Simulation summary

gaseous CFBr2 (name: dibromofluoromethyl radical) was studied in PBE0-D3(BJ)//ωB97X-D3(BJ), where its adiabatic ionization energy equals 8.03 eV. gaseous Ti(OMe)3⁺ (cation of: trimethoxotitanium) was studied in ωB97M-V//ωB97X-D3(BJ), where its ground-state spin multiplicity equals 1. Within transition-state theory on r2SCAN+rVV10, the reaction [C3H7O]* + HfCp(NMe2)3 → NMe2* + [C3H7O]Hf(C5H5)(NMe2)2 (HfCp(NMe2)3 = (cyclopentadienyl)tris(dimethylamido)hafnium) at a full inhibitor layer of isopropanol (bound by iPrOH + OH* → C3H7O* + H2O; 5.0 per nm²), less one molecule per cell, on amorphous HfO$_{2}$ with 6.7×10¹⁴ OH/cm² (supercell area 1.19 nm², p$_{gas}$ = 10 Pa) (remark: not checked against measurements; from a constrained structure, not a true saddle; one patch of a glass that a learned potential made; with estimated vibrations) is found to have a Arrhenius activation energy of the reaction from the adsorbed state (250 °C) of 4.10 eV, a log10 of the prefactor of the reaction from the adsorbed state in s⁻¹ (250 °C) of 8.1, a log10 of the rate constant of the reaction from the adsorbed state in s⁻¹ (250 °C) of -31.4 and a log10 of the reaction probability per collision (250 °C) of -45.0. the aluminum adatom on the calcium-terminated (111) face of C15-type Al$_{2}$Ca (top atoms rearranged into the most stable geometry found in the bulk-terminated surface cell) was studied in RPBE (remark: not checked against measurements; uses lower magnetic states in which it wasn't relaxed; this form of the face wouldn't be stable in equilibrium), where its effective formation energy (against the bulk, stoichiometric crystal at 300 °C) equals 0.82 eV. Within transition-state theory on HSE06-D3(BJ)//r2SCAN+rVV10, the reaction H* + H* → H2(g) (recombinative desorption) at the two atoms of one dimer (Ge-H and Ge-H) on H-covered Si(001)-2×1, with its top layer of Ge (2.36 nm² surface cell) (remark: r2SCAN+rVV10 missed its lab check on barriers) is found to have a log10 of the rate constant of crossing the barrier in s⁻¹ (400 °C) of -3.0, a log10 of the rate constant of crossing the barrier in s⁻¹ (600 °C) of 0.8, a log10 of the rate constant of crossing the barrier in s⁻¹ (800 °C) of 3.2 and a log10 of the rate constant of crossing the barrier in s⁻¹ (1000 °C) of 4.9. Within harmonic transition-state theory on optB88-vdW//rev-vdW-DF2, cleavage of chlorine from surface-bound SiCl$_{3}$, with SiCl$_{2}$ and Cl both staying adsorbed, on TaSi$_{2}$(10$\bar{1}$2) terminated by silicon (remark: the same calculation in rev-vdW-DF2 missed its lab check on barriers) is found to have a log10 of the forward rate constant in s⁻¹ (200 °C) of 9.7, a log10 of the forward rate constant in s⁻¹ (300 °C) of 10.2, a log10 of the forward rate constant in s⁻¹ (400 °C) of 10.5 and a log10 of the backward rate constant in s⁻¹ (300 °C, per site at unit coverages) of 8.4. An isolated 4.07 nm thick (111) slab of Pt (Fm$\bar{3}$m) (18 ML thick) was studied in r2SCAN on rescaled PBEsol geometries (remark: this method missed its lab check on elements' work functions), where its work function equals 5.78 eV. Within r2SCAN with semicore states, an O atom (bonded to 1 Ga and 3 Zn at 1.86 to 2.21 Å) in amorphous GaZnO_x (Ga/Zn = 1/2) (defect-free quenched configuration #2) (remark: such values missed their lab check; a learned potential made the glass) is found to have a quadrupole coupling C_Q of ¹⁷O of 1.81 MHz. Hf$_{0.5}$Zr$_{0.5}$O$_{2}$, tetragonal, S.G. P42/nmc, 12.5% of cation sites occupied by Ti (+2% biaxial strain relative to the polar phase's (001) plane, lowest-energy orientation for this phase, one Hf$_{14}$Zr$_{14}$Ti$_{4}$O$_{64}$ SQS cell) was studied in r2SCAN+rVV10 (remark: the tetragonal cell is distorted, and is tetragonal only on average), where its effective coordination number of Ti equals 4.7, its mean bond length of Ti equals 1.910 Å, its effective coordination number of Hf equals 6.1, its mean bond length of Hf equals 2.110 Å, its effective coordination number of Zr equals 6.3 and its mean bond length of Zr equals 2.140 Å. Within r2SCAN + T-matrix and Boltzmann transport, a vanadium substitutional on silicon in beta-Si$_{3}$N$_{4}$ (q = -1, S = 2/2, n$_{def}$ = 1×10²⁰ cm⁻³, without phonon–carrier scattering, orientational average) (remark: this method missed its lab check on dopants that give free carriers; leaves out scattering by the defect's spin or reorientation; this method makes the pure crystal's conductivity far too high) is found to have a lattice thermal conductivity at 300 K (with only the defect's mass change) of 162 W/(m K). One CH4 molecule in hydrogenated amorphous carbon (a-C:H) with 36% H (modelled as C96H54) (at one cell's bottleneck, centred 1.52 Å from the nearest atom of the undisturbed glass, closest contact H to H 1.38 Å, at the transition state) was studied in r2SCAN+rVV10 (remark: the glass is a bond-switching model), where its harmonic wavenumber of the guest with the glass held still (7th highest mode) equals 1400 cm-1, its harmonic wavenumber of the guest with the glass held still (8th highest mode) equals 1360 cm-1, its harmonic wavenumber of the guest with the glass held still (9th highest mode) equals 1330 cm-1, its harmonic wavenumber of the guest with the glass held still (10th highest mode) equals 730 cm-1, its harmonic wavenumber of the guest with the glass held still (11th highest mode) equals 640 cm-1 and its harmonic wavenumber of the guest with the glass held still (12th highest mode) equals 560 cm-1. An O atom (bonded to 3 Ga; 2.88 Å from the defect) at interstitial H (charge -1; as H on metal; nearest metals Ga at 1.5 Å, Ga at 2.7 Å, Ga at 2.9 Å, Ga at 3.1 Å and Ga at 3.4 Å) in amorphous Ga2O3 was studied in r2SCAN meta-GGA (remark: not checked against measurements; a learned potential made the glass; usually not the lowest form at this charge; without the cell's charged background, about 0.2 eV higher per unit of positive charge; with the core hole its sign may differ), where its initial-state O 1s binding-energy shift (relative to its element's mean in the defect-free film) equals -0.22 eV and its initial-state O 1s binding-energy shift (relative to the same atom without the defect) equals -0.09 eV. the gas-phase electron-impact dissociative ionization Ir(SiH$_{3}$)(CO)$_{4}$ + e⁻ → CO⁺ + Ir(SiH$_{3}$)(CO)$_{3}$ + 2e⁻ was studied in ωB97M-V//ωB97X-D3(BJ) (remark: not checked against measurements), where its thermochemical threshold energy at 0 K equals 15.32 eV. the gas-phase reaction CuCl → Cu + Cl was studied in PBE0-D3(BJ), where its bond dissociation enthalpy at 298 K equals 357.9 kJ/mol and its reaction entropy at 298 K and 1 bar equals 94 J/(mol K). An O atom (neighbours Ga at 1.87 Å (which has 4 O), In at 2.10 Å (4 O), In at 2.25 Å (6 O); 3.1 Å from the defect) at an O vacancy holding one H (charge 0; as H on metal; the missing O was bonded to 2 In, 1 Ga and 1 Zn; nearest metals In at 1.9 Å, In at 2.0 Å, In at 2.6 Å, In at 2.8 Å and Ga at 3.4 Å) in amorphous indium gallium zinc oxide with an atomic ratio of In:Ga:Zn = 2:3:1 was studied in HSE06 on r2SCAN geometries (remark: a learned potential made the glass; this form is never the stable one in HSE06), where its net s spin on the atom (in its PAW sphere) equals 0.009 electrons and its net p spin on the atom (in its PAW sphere) equals 0.082 electrons. Interstitial Ta in rhombohedral YOF (R-3m) was studied in HSE06 hybrid DFT (remark: a lower state may be missing; this method missed its lab check on levels), where its emission width at 300 K (hole capture at charge +2) equals 0.57 eV. The reaction [CH3O3S]* + MoCl5 → Cl* + [CH3O3S]MoCl4 at a full inhibitor layer of methanesulfonic acid (bound by MeSO3H + OH* → CH3SO3* + H2O; 3.6 per nm²), less one molecule per cell, on amorphous Al$_{2}$O$_{3}$ with 7.2×10¹⁴ OH/cm² (supercell area 1.11 nm², p$_{gas}$ = 10 Pa) was studied in transition-state theory on optB88-vdW//r2SCAN+rVV10 (remark: not checked against measurements; from a constrained structure, not a true saddle; one patch of a glass that a learned potential made; the slab has a lower form; with estimated vibrations), where its log10 of the rate constant of the reaction from the adsorbed state in s⁻¹ (400 °C) equals 5.9. Ni migration by the vacancy mechanism in Cu (Fm-3m) (path: the lowest for long-range travel, on Cu's site, paired with a vacancy of Cu) was studied in RPBE, where its migration barrier equals 1.00 eV. the Cl⁻ + Mg(NH$_{2}$) dissociation channel of isolated MgCl(NH$_{2}$)⁻ was studied in ωB97M-V//ωB97X-D3(BJ) (remark: not checked against measurements), where its dissociation energy at 0 K equals 1.84 eV. An O atom (bonded to C; O-C 1.18 Å) of intact adsorbed CoCp(CO)2 on CoSi$_{2}$(111) without adsorbates, its outer trilayer consisting of one Co plane between two Si planes (at a coverage of 0.91/nm²) was studied in RPBE ΔSCF on r2SCAN+rVV10 geometries (remark: not checked against measurements; partly dissociated, with a bond stretched by over 18%), where its core-level O 1s binding-energy shift (relative to O bonded to C in gaseous CoCp(CO)2, after adding the adsorbate-free surface's work function) equals -2.67 eV. Within detailed balance with unit sticking on rev-vdW-DF2, SiH$_{2}$F$_{2}$ on the Si-terminated IrSi(011) surface (axes b < a < c) (remark: this method missed its lab check on binding energies; some starts fell apart, so it may be short-lived) is found to have a log10 of the desorption rate constant in s⁻¹ (200 °C) of 12.7, a log10 of the desorption rate constant in s⁻¹ (300 °C) of 13.0 and a log10 of the desorption rate constant in s⁻¹ (400 °C) of 13.2. Within ωB97M-V/C-PCM//B3LYP-D4, splitting of Si(OSiH$_{3}$)$_{3}$–CH$_{3}$ (a cluster mimicking low-k organosilica) at the Si–C bond by OH⁻ under aqueous conditions (plus 3 explicit H2O, etchant conc. 1 M, proceeding associatively) (remark: this method missed its lab check; B3LYP-D4 and ωB97M-V disagree, so the saddle may be misplaced) is found to have a Gibbs energy barrier at 25 °C (largest rise from the reactants or any minimum reached first) of 132.0 kJ/mol and a log10 of the Eyring rate per bond in s⁻¹ (25 °C, 1 mol/L of etchant) of -10.3. An O atom (bonded to 2 In, 1 Ga and 1 Zn; 3.97 Å from the defect) at an O vacancy (charge +2; the missing O was bonded to 4 In; nearest metals In at 2.0 Å, In at 2.3 Å, In at 2.4 Å, In at 2.4 Å and Ga at 3.3 Å) in amorphous indium gallium zinc oxide with an atomic ratio of In:Ga:Zn = 3:1:2 was studied in HSE06 on r2SCAN geometries (remark: such values missed their lab check; a learned potential made the glass; includes a lasting rearrangement of the glass), where its quadrupole coupling C_Q of ¹⁷O equals 3.62 MHz. Within LAK on r2SCAN geometries, an O atom (bonded to 1 Ga and 3 Zn; 3.93 Å from the defect) at interstitial H (charge -1; as H on metal; nearest metals Ga at 1.6 Å, Zn at 2.1 Å, In at 2.7 Å, Zn at 3.2 Å and Ga at 3.3 Å) in amorphous indium gallium zinc oxide with an atomic ratio of In:Ga:Zn = 1:3:6 (remark: such values missed their lab check; a learned potential made the glass; usually not the lowest form at this charge; includes a lasting rearrangement of the glass) is found to have a quadrupole coupling C_Q of ¹⁷O of -2.86 MHz. Within r2SCAN meta-GGA, an O vacancy in a stack of monoclinic HfO$_{2}$(010) sandwiched between W(110) electrodes (in the m-HfO$_{2}$ dielectric, 9.7 Å from the terminating plane of the electrode at interface 1, first shell of 3 Hf, density per area 9.4×10¹³ cm⁻²) (remark: one site in one model; another charge is nearly as low) is found to have a charge state at the electrode's Fermi level of 1 e, a number of Bader electrons that the electrode gains from the defect of 0.24 and a shortest distance across the vacancy, Hf-Hf of 3.44 Å. Within r2SCAN meta-GGA, an isolated 1.84 nm thick (010) slab of NiSi (Pnma) (slab of 11 atomic layers, ordered O adlayer (3.5 atoms/nm²) on the top surface, 300 K, transport along [100], projected onto atomic spheres) is found to have a share of the ballistic conductance (layer 6 from the top, Ni/Si) of 9.3 %, a share of the ballistic conductance (layer 7 from the top, Ni/Si) of 9.2 %, a share of the ballistic conductance (layer 8 from the top, Ni/Si) of 8.9 %, a share of the ballistic conductance (layer 9 from the top, Ni/Si) of 8.6 %, a share of the ballistic conductance (layer 10 from the top, Ni/Si) of 9.2 % and a share of the ballistic conductance (layer 11 from the top, Ni/Si) of 11.9 %. Within r2SCAN meta-GGA, Cl substituting for Co at the coincidence interface of B20 CoSi(001) with N-terminated TiN(111) (one solute atom per 1.15 nm², matched at 6:15 surface cells, rotated by 0°, TiN strained by 1.5% and -2.4%) (remark: this method missed its lab check; an idealized interface, with no sites tried inside the TiN; may not be fully relaxed; the host has moments that may be an artifact; the interface was relaxed in a higher electronic state) is found to have a Rice-Wang change in the work of separation per solute atom (negative if embrittling) (solute on the CoSi fracture surface) of -3.38 eV and a change in the work of separation per area (solute on the CoSi fracture surface) of -0.47 J/m². PH3 adsorbed on bare Ge(100) slab with buckled Ge–Ge dimers in p(2×2) periodicity (1.28 nm² supercell) was studied in transition-state theory on rev-vdW-DF2//r2SCAN+rVV10 (remark: this method missed its lab check on desorption), where its Arrhenius activation energy of molecular desorption (250 °C) equals 0.70 eV, its log10 of the rate constant of molecular desorption in s⁻¹ (150 °C) equals 6.9, its log10 of the rate constant of molecular desorption in s⁻¹ (250 °C) equals 8.5, its log10 of the rate constant of molecular desorption in s⁻¹ (350 °C) equals 9.6 and its log10 of the rate constant of molecular desorption in s⁻¹ (450 °C) equals 10.4. Within r2SCAN with HSE06 band edges, a hydrogen substitutional on oxygen in MgO (Fm$\bar{3}$m) (remark: a further charge may be stable; this method missed its lab check) is found to have a highest stable charge of 1 e and a lowest stable charge of 0.00 e. Within r2SCAN on r2SCAN+rVV10 geometries, a C atom (bonded to H and 2 N; C-N 1.33 Å) of intact adsorbed 1,2,4-triazole on SiO$_{2}$ (amorphous, dried, strained and exposed Si, free OH: 1.4/nm²) (at a coverage of 0.69/nm²) (remark: one small patch, and a learned potential made the glass; the surface is metastable, as it has a lower form; less sure, as electrons probably drifted into a level that the hole pulls down) is found to have a Bader charge of C (with the core hole, counting its charge) of -0.12 e and an adsorbate's gain of Bader electrons with the core hole (which overstates the charge transfer) of 0.16. O migration (inward) at Al$_{3}$Ti(110) (Al termination) (from the most stable adsorbed state of O to its most stable absorbed state at depth ≤ 2.15 Å, at 1.4 atoms/nm²) was studied in r2SCAN+rVV10 + harmonic transition-state theory on rescaled rev-vdW-DF2 geometries and vibrations (remark: not checked against measurements), where its log10 of the rate constant in s⁻¹ (200 °C) equals -7.3, its log10 of the rate constant in s⁻¹ (300 °C) equals -3.7 and its log10 of the rate constant in s⁻¹ (400 °C) equals -1.3. the gas-phase dissociation Mg(SMe)2⁺ → Mg(SMe)⁺ + SMe was studied in ωB97M-V//ωB97X-D3(BJ) (remark: not checked against measurements), where its dissociation energy at 0 K equals 1.71 eV.